Calculations on the lanthanum molybdenum oxide LaMoO3 (Pnma, orthorhombic) (double counting: following, bands: r2scan, kelvin: 600, wavelength: 633) with r2SCAN+DMFT at 600 K with no U on the anions yield a share of incident solar energy absorbed by a 200 nm thin film in DMFT of 76 %.